## Cd2Ge2AsP3 [C2]
r2SCAN results
shear modulus: 36.8 GPa
Young's modulus: 93.9 GPa
Poisson ratio: 0.28
density: 4.83 g/cm³
hydrostatic bulk modulus: 70.5 GPa
universal anisotropy index: 0.67